crystal & space group & theory & remark & excess enthalpy over a mechanical mixture of P$\bar{3}$m1 HfSe$_2$ and P$\bar{3}$m1 HfTe$_2$ [meV/atom] \\
\hline
Hf2TeSe3 & P3m1 & MACE-MPA-0 (machine-learned potential) & doubtful: it includes the strain energy of another functional's geometry & 4.004 \\
HfTeSe & P3m1 & DFT-LDA & doubtful: it includes the strain energy of another functional's geometry & 5.346 \\